crystal, system, method, remark, NQCC C_Q for Ga-71 [MHz], EFG asymmetry parameter η
InGaZnO4 in the amorphous phase, "Ga atom (bonded to 4 O; 2.85 Å from the defect) at an O vacancy holding one H (charge +1; as H on metal; the missing O was bonded to 1 In and 2 Zn; nearest metals Zn at 2.0 Å, In at 2.1 Å, Zn at 2.3 Å, Ga at 2.8 Å and Ga at 3.0 Å)", DFT (r2SCAN), such values missed their lab check; a learned potential made the glass, 16.4, 0.48